Simulation summary

[PET-OMat-S (machine-learned potential)] HfNi5 [#216], neutral Hf antisite on the Ni site (Hf_{Ni}) (16-fold site), 24-atom simulation cell, Ni-rich chemical potentials: formation enthalpy = 0.8 eV
[DFT-PBE] Hf2N2S [#71], neutral N self-interstitial (N_{i}), supercell size: 25 atoms, reference: pure elements (remark: doubtful: it includes the strain energy of another functional's geometry): formation enthalpy = 2.3 eV
[DFT-PBE] titanium mononitride [#194], neutral Ti vacancy (V_{Ti}), 36-atom simulation cell, N-rich chemical potentials (remark: doubtful: it includes the strain energy of another functional's geometry): formation enthalpy = 0.8 eV
[PET-OMat-S (machine-learned potential)] NbMoS4 [#164], neutral Mo vacancy (V_{Mo}), supercell size: 36 atoms, reference: pure elements (remark: doubtful: it includes the strain energy of another functional's geometry): formation enthalpy = 6.0 eV
[DFT-PBEsol] tetragonal gamma-lithium metaaluminate, neutral Al vacancy (V_{Al}), supercell size: 32 atoms, reference: pure elements: formation enthalpy = 13.2 eV
[DFT-r2SCAN] MgGaAlSe4 [I-4], neutral Se-on-Mg antisite, 35-atom cell, from the pure elements (remark: doubtful: it includes the strain energy of another functional's geometry): formation enthalpy = 4.5 eV
[DFT-PBE] aluminum trifluoride [#221], neutral F self-interstitial (F_{i}), 32-atom simulation cell, F-rich chemical potentials (remark: doubtful: it includes the strain energy of another functional's geometry): formation enthalpy = 1.7 eV
[PET-OMAD-S (machine-learned potential)] WC-type molybdenum monocarbide, neutral C vacancy (V_{C}), 36-atom simulation cell, Mo-rich chemical potentials: formation enthalpy = 1.5 eV
[MS2] β-LiPb [#221], neutral Li vacancy (V_{Li}), 32-atom simulation cell, Pb-rich chemical potentials (remark: doubtful): formation enthalpy = 0.4 eV
[PBE+D3(BJ)] CsCl-type cesium hydride [#221], neutral Cs vacancy (V_{Cs}), 32-atom simulation cell, H-rich chemical potentials (remark: doubtful: it includes the strain energy of another functional's geometry): formation enthalpy = 1.9 eV
[DFT-r2SCAN] Mg4GeSiO8 [#46], neutral O vacancy (V_{O}) (site 5 of 6), supercell size: 28 atoms, reference: pure elements (remark: doubtful: it includes the strain energy of another functional's geometry): formation enthalpy = 7.3 eV
[rev-vdW-DF2] ScGe2SbTe5 [P3m1], neutral Ge vacancy (site 2 of 2), 36-atom cell, from the pure elements: formation enthalpy = 0.6 eV
[DFT-PBEsol] Sc3InN4 [#139], neutral In antisite on the Sc site (In_{Sc}) (site 2 of 2), supercell size: 32 atoms, reference: pure elements: formation enthalpy = 4.7 eV
[revTPSS] wurtzite magnesia, neutral O self-interstitial (O_{i}), 36-atom simulation cell, Mg-rich chemical potentials (remark: doubtful: it includes the strain energy of another functional's geometry): formation enthalpy = 6.8 eV
[DFT-PBEsol] zinc silicon nitride [#156], neutral N vacancy (V_{N}) (next to 1 Si), biaxial ε∥ = -0.75%, (0001) plane in the ordered lattice's basis, cell size 36 atoms, μi at pure-element values: formation enthalpy = 1.7 eV
[DFT (LDA)] GeSi2N4 [Pm], neutral Ge vacancy (site 2 of 2), 28-atom cell, from the pure elements: formation enthalpy = 9.7 eV
[DFT (LDA)] Hf2ZrSe6 [#12], neutral Zr antisite on the Hf site (Zr_{Hf}), supercell size: 27 atoms, reference: pure elements (remark: doubtful: it includes the strain energy of another functional's geometry): formation enthalpy = -0.1 eV
[DFT-r2SCAN] In2Ga5P7 [#44], neutral Ga antisite on the P site (Ga_{P}) (site 1 of 4), supercell size: 28 atoms, reference: pure elements: formation enthalpy = 2.4 eV
[r2SCAN+rVV10] Nb2AsP [#9], neutral Li interstitial (Li_{i}), supercell size: 32 atoms, reference: pure elements (remark: doubtful: it includes the strain energy of another functional's geometry): formation enthalpy = 0.8 eV
[revPBE+D3(BJ)] InAuAl2P4 [#25], neutral P vacancy (V_{P}) (next to 2 Al and 2 Au), supercell size: 32 atoms, reference: pure elements (remark: doubtful: it includes the strain energy of another functional's geometry): formation enthalpy = 2.0 eV
[DFT-r2SCAN] WMoGe2Si2 [P4mm], neutral Ge-on-Si antisite (next to 5 Ge, 4 Mo and 1 W), 24-atom cell, from the pure elements: formation enthalpy = 0.5 eV
[PET-MAD-S 1.6 (machine-learned potential)] Sn2Si3C4Ge [#8], neutral Ge antisite on the Si site (Ge_{Si}) (site 2 of 3), supercell size: 30 atoms, reference: pure elements: formation enthalpy = 1.0 eV
[DFT (LDA)] InGaAsBi [R3m], neutral As-on-Bi antisite, 28-atom cell, from the pure elements (remark: doubtful: it includes the strain energy of another functional's geometry): formation enthalpy = -0.2 eV
[r2SCAN+rVV10] CsCl-type ruthenium monosilicide [#221], neutral Si vacancy (V_{Si}), 32-atom simulation cell, Si-rich chemical potentials (remark: doubtful: it includes the strain energy of another functional's geometry): formation enthalpy = 1.0 eV
[PBEsol+D3(BJ)] InGa5N6 [#8], neutral Ga vacancy (V_{Ga}) (site 5 of 5), supercell size: 36 atoms, reference: pure elements (remark: doubtful: it includes the strain energy of another functional's geometry): formation enthalpy = 8.2 eV
[DFT (LDA)] Zr2NbMoN4 [Pmm2], neutral Zr vacancy (site 2 of 2), 32-atom cell, from the pure elements: formation enthalpy = 4.2 eV
[DFT-PBEsol] Ge5Si9 [R3m], neutral Si vacancy (site 5 of 9), 42-atom cell, Si-rich (remark: doubtful): formation enthalpy = 2.6 eV
[PW91] Ga4Al2P5Sb [#1], neutral Sb antisite on the Ga site (Sb_{Ga}) (site 2 of 4), supercell size: 24 atoms, reference: pure elements (remark: doubtful: it includes the strain energy of another functional's geometry): formation enthalpy = 3.0 eV
[PET-OMat-S (machine-learned potential)] Cu2Co2AsSb [#99], neutral Cu vacancy (V_{Cu}) (next to 4 As, 4 Co and 1 Sb), supercell size: 24 atoms, reference: pure elements: formation enthalpy = 0.0 eV
[PET-OMAD-S (machine-learned potential)] In6GaAs7 [#1], neutral In vacancy (V_{In}) (site 1 of 6), supercell size: 28 atoms, reference: pure elements: formation enthalpy = 3.1 eV
[MACE-MPA-0 (machine-learned potential)] BaSrRu2O6 [Amm2], neutral O interstitial, 30-atom cell, from the pure elements: formation enthalpy = 0.8 eV
[rev-vdW-DF2] W4Ge3Si5 [#38], neutral W vacancy (V_{W}) (next to 6 Ge and 4 Si), supercell size: 24 atoms, reference: pure elements: formation enthalpy = 2.2 eV